Simulation summary

crystal & space group & system & method & remark & energy of formation [eV] \\
\hline
KNa$_{2}$ScBr$_{6}$ & R3 & neutral Na vacancy defect (site 2 of 2), vs. pure elements, 40 atoms/cell & vdW-DF-C09 & doubtful: it includes the strain energy of another functional's geometry & 4.24 \\
BeZnTe$_{2}$ & P$\bar{4}$m2 & neutral Zn vacancy defect, vs. pure elements, 32 atoms/cell & r2SCAN+D3(BJ) & - & 2.51 \\
SrRh$_{6}$Ge$_{3}$Si & P$\bar{6}$m2 & neutral Ge-on-Rh antisite (12-fold site), vs. pure elements, 33 atoms/cell & DFT (PBEsol) & - & 1.23 \\
CoPbO₆At & P312 & neutral H interstitial (Hᵢ), 27-atom cell, from the pure elements & HSE06 hybrid DFT & doubtful: it includes the strain energy of another functional's geometry & 2.65 \\
Ti2CuSn & P4/mmm & neutral Sn vacancy, 32-atom cell, from the pure elements & MACE-MPA-0 (machine-learned potential) & - & 2.90 \\
Cu$_{7}$Zn$_{2}$ & P$\bar{6}$2m & neutral Cu vacancy defect (11-fold site), Zn-rich limit, 27-atom supercell & optPBE-vdW & doubtful: it includes the strain energy of another functional's geometry & 0.53 \\
NaAgGa$_{2}$S$_{4}$ & I$\bar{4}$ & neutral Ga vacancy defect (site 2 of 2), vs. pure elements, 32 atoms/cell & r2SCAN meta-GGA & - & 5.36 \\
MnPd$_{3}$ & P6$_{3}$/mmc & neutral Mn vacancy defect, Mn-rich limit, 24-atom supercell & DFT (PBEsol) & - & 2.14 \\